{"compound": "Y2SSeH2", "space_group": "P-3m1, trigonal", "system": "(11-20) slab, 9.4 Å film", "method": "r²SCAN+rVV10", "E_vac − E_VBM [eV]": 5.13}
{"compound": "Sn4AuSb2", "space_group": "C2/m, monoclinic", "system": "(110) slab, 7.9 Å film", "method": "vdW-DF", "D(E) averaged from about 0.2 eV below to about 0.2 eV above EF [states/eV per atom]": 0.352}
{"compound": "ZnGe2O5", "space_group": "C2/c", "method": "PBEsol", "effective mass of electrons [m_0]": 0.26}
{"compound": "Rb5ClI4", "space_group": "Immm", "method": "PBEsol", "cell volume per atom [Å³/atom]": 45.7}
{"compound": "HfTiNi2", "space_group": "R-3m", "system": "(11-20) surface, 6.2 Å film", "method": "r²SCAN+rVV10", "D(E) averaged from about 0.2 eV below to about 0.2 eV above EF [states/eV per atom]": 0.982}
{"compound": "BaRh2In9", "space_group": "P6/mmm", "method": "r2SCAN", "D(E) averaged from about 0.4 eV below to about 0.4 eV above EF [states/eV per atom]": 0.256}
{"compound": "Pb3S2Se", "space_group": "P4/mmm, tetragonal", "system": "neutral vacant Se site, 24-atom cell, from the pure elements", "method": "r²SCAN+SOC", "remark": "doubtful: it includes the strain energy of another functional's geometry", "formation enthalpy [eV]": 1.80}
{"compound": "Co4RbKSe4", "space_group": "Cmmm, orthorhombic", "method": "LDA", "remark": "doubtful: it includes the strain energy of another functional's geometry", "formation energy per atom [eV per atom]": -0.46}